Calculated properties

compound; symmetry; case; functional; remark; result; lab value
Li3CeBi2; P-3m1; -; HSE06; -; largest spin moment on one atom 0.992 μB; -
YIr3 (100) surface; C2/m; 8.6 Å film; vdW-DF-cx; -; density of states within about 0.2 eV of the Fermi level 0.975 states/eV per atom; -
Ti2Fe2CoIrIn2; P-4m2; -; r²SCAN; -; "density 10.05 g/cm³; mean distance to the nearest neighbour 2.621 Å; mean distance from Ir to its 8 nearest neighbours 2.667 Å; mean distance from Co to its 8 nearest neighbours 2.619 Å"; -
ScInGaN3; C2/m; V_N (q = 0) defect (next to 3 Ga, 1 In and 2 Sc), 24-atom cell, from the pure elements; LDA; doubtful: it includes the strain energy of another functional's geometry; formation energy 2.7 eV; -
galena (lead sulphide); -; -; r²SCAN; -; "shear modulus (Hill average) 32.24 GPa; Young's modulus (Hill average) 81.57 GPa; elastic constant C11 138.4 GPa; elastic constant C12 17.64 GPa; elastic constant C44 20.60 GPa; Poisson's ratio (Hill average) 0.265"; shear modulus = 33 GPa (cubic, polycrystal, 293 K, isotropic average from single-crystal data), Young's modulus = 70.4 GPa (ultrasonic pulse echo), C11 = 127 GPa (rock salt, 300 K), C12 = 29.8 GPa (galena, single crystal, 298 K), C44 = 25 GPa (galena, single crystal, 298 K), Poisson's ratio = 0.27 (polycrystal)
Ba3Sr3As4P2; P-62m; -; r²SCAN; -; "lattice constant a 8.408 Å; lattice constant c 6.427 Å"; -
cesium dibromoiodate(I); R-3m; -; MACE-MPA-0 (machine-learned potential); -; volume 43 Å³ per atom; -
ordered inverse spinel dimagnesium titanate; -; -; SevenNet-0+D3(BJ) (machine-learned potential); -; formation energy -3.0 eV per atom; Mg2TiO4 (Fd-3m): formation enthalpy = -2164 kJ/mol (298 K)
TaNi6In; P4/mmm; Mn_Ni defect (next to 2 In, 8 Ni and 2 Ta), 1 in 24; PBEsol; -; substitution energy 1.0 eV; -
Sc6SnSe5; C2/m; Ta substituting for Sc (site 1 of 2), 1 in 24; r²SCAN; -; "lattice constant a 6.748 Å; lattice constant b 11.80 Å; lattice constant c 6.776 Å; mean distance from the doped site to its 6 nearest neighbours 2.792 Å; change in volume per atom -0.245 %"; -
Hf2NiCu3Al2 (11-20) surface; P3m1; 10.4 Å film; GAM; -; work function 4.3 eV; -
CaLaFe2O6; R32; neutral Fe vacancy, 40-atom cell, from the pure elements; r²SCAN; doubtful; formation energy 3.8 eV; -
KNaRu2O6; C2/c; Sr_K defect, 1 in 4; r2SCAN+D3(BJ); not the ground state; substitution energy -2.3 eV; -
FeSi2; P4/mmm; (001) surface, 5.1 Å film; r²SCAN; -; density of states within about 0.2 eV of the Fermi level 0.476 states/eV per atom; -
Sr2Pt2SiGe5; Amm2; -; r²SCAN; -; calculated band gap 0.0 eV; -
Sc2NO; R-3m; W_Sc defect, 1 in 26; HSE06; -; density of states within about 0.4 eV of the Fermi level 0.203 states/eV per atom; -
HfFeRhAl (110) surface; F-43m; 10.8 Å film; LDA; doubtful: it includes the strain energy of another functional's geometry; surface energy 2.7 J/m²; -
TiRhPtAu (100) surface; I-4m2; 7.9 Å film; HSE06; -; calculated band gap 0.0 eV; -
Co2Pt; -; slab cut parallel to the (110) plane, about 7 Å thick ({100} on the underlying cubic axes), with Rh for the outermost Co; PBEsol; -; net magnetic moment 0.9 μB per atom; -
CuNi2TeO6; R3; -; r2SCAN+rVV10; doubtful: the cell's symmetry or starting geometry may have kept it from a lower structure; spin polarisation near the Fermi level -85.53 %; -
HfCuSn; P31m; Au_Cu defect, 1 in 9; SOGGA; -; density of states within about 0.4 eV of the Fermi level 0.469 states/eV per atom; -
Al8P5BiAs2; Pm; -; HSE06; -; energy of mixing from Al8P5As3 and Al8P5Bi3 in the Pm structure 9.662 meV/atom; -
La4AuAg2Ga (10-10) surface; R-3m; 7.6 Å film; HSE06; doubtful: it includes the strain energy of another functional's geometry; surface energy 0.9 J/m²; -
CsCl-type LuCd (110) surface; -; 10.2 Å film; r2SCAN+SOC; -; work function 3.9 eV; -